Computed values

Crystal & Symmetry & Case & Method & Remark & Result \\
\hline
LaBS3 & P21/m & (100) surface, 5.0 Å film & HISS & - & EA 3.49 eV \\
Ga$_2$SeS & Pmn2$_1$ & free-standing 2D crystal, 2 layers & rVV10 & - & EA 4.41 eV \\
AgPSe & Pnma & (100) face, 12.3 Å film & HISS+SOC & - & IP 4.83 eV \\
palmierite-type Sr$_3$V$_2$O$_8$ & - & substitutional Cu impurity at the vanadium site, 1 in 4 & r²SCAN & - & cell length a 5.559 Å; c lattice constant 20.34 Å \\
Mg$_4$Bi$_2$N & I4/mmm & (100) face, 4.3 Å film & PBEsol & - & surface energy γ 0.65 J/m² \\
Ca$_3$ZnCd$_3$ & Imm2 & - & BEEF-vdW & - & atomic volume 28.5 Å³/atom \\
TiIn & Pmma & (001) face, 10.2 Å film & HSEsol & - & WF 4.84 eV \\
WRh$_3$ & P6$_3$/mmc & substitutional Re impurity at the W site, 25% Re & r²SCAN & - & cell length a 5.457 Å; c lattice constant 4.339 Å; average distance from the dopant site to its 12 nearest neighbors 2.700 Å; per-atom volume change ΔV/V$_0$ -0.361 % \\
Hg$_3$Zn$_3$Se$_2$Te$_4$ & Cm & neutral missing Se atom (site 1 of 2), 36-atom cell & r²SCAN & - & calculated width of the largest electronic gap close to E$_F$ 0.667 eV; calculated HOMO-LUMO energy gap ΔE$_{HL}$ 0.667 eV \\
NbNi5 & F-43m & W substituting for Nb, 1 in 4 & HISS & - & mean density of states in a window of roughly ±0.4 eV centred on E$_F$ 0.435 states/eV per atom \\
NbPo$_2$H & R3m & free-standing 2D crystal, 2 layers & MS-B86bl & - & IP 4.12 eV \\
CaMg$_2$Rh & Pnma & (010) face, 7.8 Å film & r2SCAN+SOC & - & WF 3.24 eV \\
Hg2Zn3Se5 & Cm & neutral Se-on-Hg antisite (site 2 of 2), 30-atom cell, from the pure elements & rev-vdW-DF2 & doubtful: it includes the strain energy of another functional's geometry & E$_{form}$ 1.32 eV \\
Hf$_2$CrN$_3$ & I4/mmm & (001) face, 13.1 Å film & HSEsol & - & calculated bandgap energy 0.00 eV \\
LaPt$_2$Ge & Cmcm & (001) face, 12.5 Å film & r2SCAN+rVV10 & doubtful: it includes the strain energy of another functional's geometry & surface energy γ 1.31 J/m² \\
Pt2AuTe3 & P-3m1 & - & PET-MAD-S 1.6 (machine-learned potential) & - & elastic stiffness c11 98.77 GPa; elastic stiffness c12 56.40 GPa; elastic stiffness c13 49.30 GPa; elastic stiffness c33 70.70 GPa; elastic stiffness c44 0.29 GPa \\
BaMgPdAl & R3m & (11-20) face, 6.7 Å film & mBEEF & - & WF 3.02 eV \\
RhPdZnGa & P4mm & (110) face, 8.6 Å film & HSE06 & doubtful: it includes the strain energy of another functional's geometry & surface energy γ 1.38 J/m² \\
CrB-type LaGa & - & - & r²SCAN & - & mean density of states in a window of roughly ±0.2 eV centred on E$_F$ 0.765 states/eV per atom; average band velocity magnitude at E$_F$ 2.264 10⁵ m/s \\
Nb$_6$GaGe & Pm-3 & - & LDA & doubtful: it includes the strain energy of another functional's geometry & energy relative to the composition-weighted average of Nb$_3$Ge and Nb$_3$Ga in their Pm-3n forms -0.729 meV per atom \\
ScRu$_2$P$_2$ & I4/mmm & neutral Ar interstitial, 25-atom cell & r²SCAN & - & max. displacement of host atoms 0.509 Å \\
KMnCl$_3$ & P4/mbm & - & PET-OMat-S (machine-learned potential) & not the ground state & K$_0$ 32 GPa \\
Sr$_5$Cu$_3$ & Fmmm & neutral missing Sr atom (4-fold site), 32-atom cell, Cu-rich & PBEsol & doubtful: it relaxed to a cell whose proportions differ from the given one's by over 8% & E$_{form}$ 0.60 eV \\
K$_8$BC$_7$ & P1 & middle pair & PBEsol & - & net spin magnetic moment per cell 2 μB; highest spin moment of any atom 0.168 μB; pair binding energy (negative = bound) -0.007 eV \\
NbNi$_2$ & P6$_3$/mmc & neutral missing Ni atom (site 1 of 2), 36-atom cell & PBEsol & - & mean density of states in a window of roughly ±0.4 eV centred on E$_F$ 1.306 states/eV per atom \\
Ni$_3$Cu & I4/mmm & neutral missing Ni atom (site 2 of 3), 32-atom cell, Ni-rich & r²SCAN & - & E$_{form}$ 1.40 eV \\
Ag$_2$Cu$_7$Al$_3$ & Imm2 & (010) face, 11.1 Å film & r2SCAN+D3(BJ)-ATM & doubtful & mean density of states in a window of roughly ±0.2 eV centred on E$_F$ 0.282 states/eV per atom \\
Ga$_3$Al$_2$P$_4$Sb & R3m & - & r²SCAN & - & orientationally averaged effective hole mass (harmonic average) 0.222 m₀ \\
YFePd$_6$ & P4/mmm & - & r²SCAN & - & mean density of states in a window of roughly ±0.4 eV centred on E$_F$ 0.621 states/eV per atom; spin polarisation near the Fermi level -18.35 %; highest spin moment of any atom 3.639 μB \\
IrPtGe$_2$ & P2$_1$/m & - & r²SCAN & - & cell length a 5.540 Å; b-axis length 3.691 Å; c lattice constant 6.248 Å; density 13.85 g cm⁻³; average nearest-neighbour interatomic distance 2.470 Å; β angle of the conventional unit cell 90.48 degrees \\
MgHgZnTe3 & Cm & Cd substituting for Hg, 1 in 6 & PET-MAD-S 1.6 (machine-learned potential) & - & substitutional energy -0.76 eV \\
Co$_5$GaAl$_4$ & P4/mmm & (110) face, 4.0 Å film & r²SCAN & doubtful & mean density of states in a window of roughly ±0.2 eV centred on E$_F$ 0.529 states/eV per atom; spin polarisation near the Fermi level -7.41 % \\